Calculated properties

B2GP-PLYP-D3(BJ)//ωB97X-D3(BJ) run on gas-phase dissociation AlH(NMe2) → AlH + NMe2 (remark: not checked against measurements) finished: bond dissociation energy (BDE) at 0 K = 2.56 eV